a-Y0.9Ga0.1O1.5/Si heterojunction
functional: r²SCAN with hybrid band edges
remark: a learned potential made the glass; this method failed its lab check
electron barrier height: 1.651 eV
hole barrier height: 2.909 eV

NbPt2 on 6H-SiC(0001)
functional: r²SCAN with HSE06 band edges
remark: this method failed its lab check
electron injection barrier: 1.34 eV
hole injection barrier: 1.57 eV

Os(0001) bonded to wurtzite-type GaN(11−20)
functional: r²SCAN+rVV10 with HSE06 band edges
electron injection barrier: 1.32 eV

ZrOs on Si(001)
functional: r²SCAN with HSE06 band edges
remark: this method failed its lab check
electron injection barrier: 0.29 eV
hole injection barrier: 0.82 eV

cubic InSb(100) contacted by cubic VN(100)
functional: r²SCAN+rVV10 with HSE06 band edges
remark: this method failed a lab check: a barrier's change between two metals on one substrate
electron injection barrier: -0.17 eV
hole injection barrier: 0.26 eV

LaS on GaN(000-1)
functional: r²SCAN with HSE06 band edges
remark: this method failed its lab check
electron injection barrier: 1.36 eV
hole injection barrier: 1.79 eV

Li on GaP(001)
functional: r²SCAN with HSE06 band edges
remark: this method failed a lab check: a barrier's change between two contacts on one III–V crystal; this method failed a lab check: a barrier's change between two nitrides or other such compounds on Si or Ge
electron injection barrier: 0.83 eV
hole injection barrier: 1.41 eV

Ir2Si on ZnTe(001)
functional: r²SCAN with HSE06 band edges
remark: this method failed its lab check
electron injection barrier: 1.06 eV
hole injection barrier: 0.90 eV

orthorhombic InVO4(010) contacted by hexagonal Hf(0001)
functional: r²SCAN+rVV10 with HSE06 band edges
remark: this method failed a lab check: a barrier's change between two metals on one substrate
electron injection barrier: 1.23 eV
hole injection barrier: 3.42 eV

PtSn on AlGaN2(0001)
functional: r²SCAN with HSE06 band edges
remark: this method failed its lab check
electron injection barrier: 1.49 eV
hole injection barrier: 2.70 eV

monoclinic As2Se3(010) contacted by tetragonal Ba2Nb5O9(001)
functional: r²SCAN+rVV10 with HSE06 band edges
remark: this method failed a lab check: a barrier's change between two metals on one substrate
electron injection barrier: 0.82 eV
hole injection barrier: 1.15 eV

Ag on O-terminated diamond(001)
functional: r²SCAN with HSE06 band edges
remark: this method failed its lab check
electron injection barrier: 2.34 eV
hole injection barrier: 2.96 eV

ErS on InAs(110)
functional: r²SCAN with HSE06 band edges
remark: this method failed its lab check; 4f levels left out
electron injection barrier: -0.57 eV
hole injection barrier: 0.82 eV

Os(0001) bonded to Zr-ended orthorhombic perovskite-type CaZrO3(010)
functional: r²SCAN+rVV10 with HSE06 band edges
electron injection barrier: 2.51 eV

a-GeSiO4/GaN heterojunction
functional: r²SCAN with hybrid band edges
remark: a learned potential made the glass; this method failed a lab check: barrier for electrons
electron barrier height: 2.075 eV

PdGa5 on GaAs(110)
functional: r²SCAN with HSE06 band edges
remark: this method failed its lab check
electron injection barrier: 0.86 eV
hole injection barrier: 0.36 eV

Ag(111) bonded to ZrO2(210) (polar orthorhombic hafnia type)
functional: r²SCAN+rVV10 with HSE06 band edges
electron injection barrier: 2.15 eV

Ag(100)/GeS monolayer junction
functional: r²SCAN+rVV10 with HSE06 band edges
remark: this method failed a lab check: a barrier's change between two contacts, against spectra
electron injection barrier: 0.75 eV
hole injection barrier: 1.649 eV

Sn on α-Ga2O3(0001)
functional: r²SCAN with HSE06 band edges
remark: this method failed its lab check
electron injection barrier: 1.36 eV
hole injection barrier: 3.27 eV

Au3Zn on AlN(0001)
functional: r²SCAN with HSE06 band edges
remark: this method failed its lab check
electron injection barrier: 2.28 eV
hole injection barrier: 3.33 eV

trigonal ZrS2(0001) contacted by monoclinic TaSb2(10-1)
functional: r²SCAN+rVV10 with HSE06 band edges
remark: this method failed a lab check: a barrier's change between two metals on one substrate
electron injection barrier: 0.29 eV
hole injection barrier: 1.38 eV

Se substituting for Si at the TiSi(101)/Si(001) interface, 1.69×10¹⁴ per cm²
functional: DFT-HSE06
remark: a nearly equal site gives another shift; an idealized interface; the same calculation in r2SCAN failed its lab check
electron barrier height: 0.59 eV
φB,p: 0.57 eV

Pmmn Ag3Sn(001) on Fm-3m LaP(100)
functional: r²SCAN+rVV10 with HSE06 band edges
remark: this method failed a lab check: a barrier's change between two metals on one substrate
electron injection barrier: -0.37 eV
hole injection barrier: 0.44 eV

CaSi on Ge(001)
functional: r²SCAN with HSE06 band edges
electron injection barrier: 0.48 eV
hole injection barrier: 0.17 eV

ZrSiSe/MoSSe monolayer (S side down) junction
functional: r²SCAN+rVV10 with HSE06 band edges
remark: this method failed a lab check: a barrier's change between two contacts, against spectra
electron injection barrier: 0.621 eV
hole injection barrier: 1.326 eV

Pd(001) bonded to HfO2(110) (polar orthorhombic hafnia type)
functional: r²SCAN+rVV10 with HSE06 band edges
electron injection barrier: 3.49 eV

Ag(001) bonded to lithium metasilicate-type Li2SiO3(100)
functional: r²SCAN+rVV10 with HSE06 band edges
electron injection barrier: 3.56 eV

Mo on AlGaAs2(001)
functional: r²SCAN with HSE06 band edges
remark: this method failed a lab check: a barrier's change between two contacts on one III–V crystal; this method failed a lab check: a barrier's change between two nitrides or other such compounds on Si or Ge
electron injection barrier: 0.98 eV
hole injection barrier: 0.76 eV

NiSi on c-BN(001)
functional: r²SCAN with HSE06 band edges
remark: this method failed its lab check
electron injection barrier: 2.94 eV
hole injection barrier: 2.84 eV

TiS2/WSe2 monolayer junction
functional: r²SCAN+rVV10 with HSE06 band edges
remark: this method failed a lab check: a barrier's change between two contacts, against spectra
electron injection barrier: 1.872 eV
hole injection barrier: -0.123 eV

LuSi on Si(001), with segregated Se
functional: r²SCAN with HSE06 band edges
remark: this method failed its lab check
electron injection barrier: 0.24 eV
hole injection barrier: 0.88 eV

P4/mbm Nb3B2(100) on Pm-3m CsBr(110)
functional: r²SCAN+rVV10 with HSE06 band edges
remark: this method failed a lab check: a barrier's change between two metals on one substrate
electron injection barrier: 1.30 eV
hole injection barrier: 4.26 eV